First-principles data

| formula | case | method | remark | result |
|---|---|---|---|---|
| Ru(acac)3 → Ru(CH3C(O)CHC(CH2)O)(acac)2 + H (reactant and products adsorbed on Ru(10-15)) | acac: acetylacetonate | r2SCAN+rVV10//rev-vdW-DF2 | this method puts whole depositions too far uphill | reaction energy (each species adsorbed separately) -0.89 eV |
| otherwise H-covered Si(001)-2×1 | reaction GeH3* + H* → GeH2* + H2(g) (elimination from an adsorbed fragment; the group's H leaves with the other site's H, and its Ge atom bonds to that site) at the two atoms of one dimer (Si-GeH3 and Si-H), 2.36 nm² cell | rev-vdW-DF2//r2SCAN+rVV10 | not checked against measurements | reaction energy (to the separated products) 1.19 eV; reaction energy (to the adsorbed products, before desorption) 1.13 eV; desorption energy of the gaseous product 0.06 eV |
| W(110) with 8.0 F per nm² on its terrace | etch step *WOF + *F → WOF2(g) (the W is an adatom, and takes F from the terrace), 1.13 nm² cell | r2SCAN+rVV10 | not checked against measurements | reaction energy (to the adsorbed product in its lowest form found) 0.03 eV |
| ligand dissociation Ir(CH3C(O)CC(CH3)O)(CO)2* → Ir(CO)2* + CH3C(O)CC(CH3)O* on the (111) facet of Ir | - | r2SCAN+rVV10//rev-vdW-DF2 | this method puts whole depositions too far uphill | reaction energy (each species adsorbed separately) 0.18 eV |
| the reaction Al(C2H5)F* → Al(C2H5)* + F* on Al/Ni-terminated NiAl(110) | - | RPBE//rev-vdW-DF2 | this method puts whole depositions too far uphill | reaction energy (each species adsorbed separately) 0.66 eV |
| vitreous SiO2 | reaction Si-O + H2S → Si-SH + H-O of one molecule with one Si-O bond, single typical site: bond length 1.62 Å, Si under attack with 4 O neighbors, departing O with 2 Si neighbors and a bond angle of 128° | rev-vdW-DF2 on r2SCAN+rVV10 geometries | the same calculation in r2SCAN+rVV10 missed its lab check on reaction energies; a learned potential made the glass | reaction energy (from the free gas and the empty glass, negative if favourable) 1.34 eV |
| CH3CH(CH2)NCHCNC(CH2)CH2 + O → CH3CH(CH)NCHCNC(CH2)CH2 + OH reaction with all species adsorbed on Ni(111) | - | rev-vdW-DF2 | not checked against measurements | reaction energy (each species adsorbed separately) 0.05 eV |
| SiI3OC(CH3)(CHC(CH3)(O))* → SiI2OC(CH3)(CHC(CH3)(O))* + I* on the Si-terminated (011) surface of MnP-type RhSi (b < a < c) | - | rev-vdW-DF2 | not checked against measurements; a lower, chelated state may have been missed | reaction energy (each species adsorbed separately) -1.76 eV |
| Ta(NH3)F* → Ta(NH3)* + F* on the N-terminated ε-TaN(10-11) surface | - | RPBE//rev-vdW-DF2 | this method puts whole depositions too far uphill | reaction energy (each species adsorbed separately) 0.26 eV |
| the reaction cyclo[CH(SiH)CHCHCHCH]* → cyclo[CH(Si)CHCHCHCH]* + H* on Si-terminated C49-TiSi2(021) (axes a < c < b) | - | RPBE//rev-vdW-DF2 | not checked against measurements | reaction energy (each species adsorbed separately) -0.30 eV |
| HF(ads) → F(ads) + H(ads) on Mo(321) with 10.8 F atoms per nm² preadsorbed | cell cross-section 1.11 nm^2 | rev-vdW-DF2 | not checked against measurements | reaction energy (each species adsorbed separately) -0.73 eV |
| Langmuir–Hinshelwood step cyclo[C(C)CHCHCHCH](a) + O(a) → cyclo[C(C)CCHCHCH](a) + OH(a) over Rh(111) | - | r2SCAN+rVV10//rev-vdW-DF2 | not checked against measurements; the slab's lower magnetic state isn't used | reaction energy (each species adsorbed separately) 0.90 eV |
| amorphous HfO2 surface with an OH density of 6.7 nm⁻² | reaction O-H* + HfCl4 → O-HfCl3* + HCl at a full inhibitor layer of butylphosphonic acid (bound by BuPO3H2 + OH* → PC4H10O3* + H2O; 3.3 per nm²), simulation cell cross-section 1.19 nm² | r2SCAN+rVV10 | not checked against measurements; one patch of a glass that a learned potential made | reaction energy (from the separated reactants to the adsorbed products) -0.48 eV; reaction energy (from the separated reactants to the separated products) -0.67 eV |
| InF3(01-12) | ligand transfer F* + Hhfac → hfac* + HF, which hands hfac to a top In atom (originally bonded to 6 F), 1.17 nm² cell | RPBE//r2SCAN+rVV10 | not checked against measurements; the product has a lower form | reaction energy (from the separated reactants to the separated products) 1.29 eV; desorption energy of the gaseous product 0.61 eV |
| elementary step SiHCl3* → SiHCl2* + Cl* on the Si-terminated (210) surface of HfSi (cell with b < c < a) | - | rev-vdW-DF2 | not checked against measurements | reaction energy (each species adsorbed separately) -0.91 eV |
| surface reaction CH3NH_ads → CH2NH_ads + H_ads on CoSi2(110), Co/Si termination | - | rev-vdW-DF2 | not checked against measurements | reaction energy (each species adsorbed separately) 0.48 eV |
| surface reaction AlH3Br* + TiBr3* → TiHBr3* + AlH2Br* on the Al-terminated γ-TiAl(110) surface | - | RPBE//rev-vdW-DF2 | this method puts whole depositions too far uphill; a bond is so stretched that an adsorbate may be little more than its pieces; may include the slab's own magnetism | reaction energy (each species adsorbed separately) -0.16 eV |
| surface reaction CH3NH_ads → CH3_ads + NH_ads at the Al-terminated (001) surface of θ-CuAl2 | - | rev-vdW-DF2 | not checked against measurements | reaction energy (each species adsorbed separately) -0.88 eV |
| reaction NbH3Cp2* + H* → NbH3(Cp)* + CpH* on Si-terminated NbSi2(10-12) | - | RPBE//rev-vdW-DF2 | this method puts whole depositions too far uphill; the surface itself rearranges | reaction energy (each species adsorbed separately) -0.97 eV |
| splitting of C2H5* into CH3* + CH2* on the mixed nitrogen/titanium-terminated TiN(100) surface | - | r2SCAN+rVV10//rev-vdW-DF2 | not checked against measurements | reaction energy (each species adsorbed separately) 1.29 eV |
| NH2- and H-covered AlN(10-10), each outermost Al bearing one NH2 and each outermost N one H | reaction N-H* + HfCl4 → N-HfCl3* + HCl (first ligand exchange), periodic surface cell, 0.93 nm² | ωB97M-V//r2SCAN+rVV10 | not checked against measurements; other bonds change too | reaction energy (from the separated reactants to the separated products) -0.61 eV; reaction energy (from the separated reactants to the adsorbed products, before desorption) -1.75 eV; desorption energy of the gaseous product 1.14 eV |
| hydrogenated a-SiC containing 42 atom % H (Si40C44H60 supercell) | reaction Si-C + HF → Si-F + H-C of one molecule with one Si-C bond, minimum encountered when sampling such bonds | r2SCAN+rVV10 | this method missed its lab check on reaction energies; the glass is a bond-switching model | reaction energy (from the free gas and the empty glass, negative if favourable) -2.15 eV |
| organosilicate glass (SiCOH) with CH2 as a quarter of its bridges (modelled as Si32C16O48H32) | reaction Si-O + H2O → Si-OH + H-O of one molecule with one Si-O bond, at one 1.63 Å bond picked as typical, with the attacked Si bonded to 4 O, and the leaving O to 2 Si at an angle of 144° to the bond | r2SCAN on r2SCAN+rVV10 geometries | the same calculation in r2SCAN+rVV10 missed its lab check on reaction energies; the glass is a bond-switching model | reaction energy (from the free gas and the empty glass, negative if favourable) 0.77 eV |
| bare Cu(111) surface | reaction [CH3S]* + Ru(EtCp)2 → EtCp* + [CH3S]Ru(EtCp) (Ru(EtCp)2 = bis(ethylcyclopentadienyl)ruthenium) at a full inhibitor layer of methanethiol (bound by MeSH → CH3S* + ½ H2; 6.1 per nm²), less one molecule per cell,, simulation cell cross-section 1.48 nm² | rev-vdW-DF2//r2SCAN+rVV10 | not checked against measurements | reaction energy (from the separated reactants to the separated products) 2.71 eV |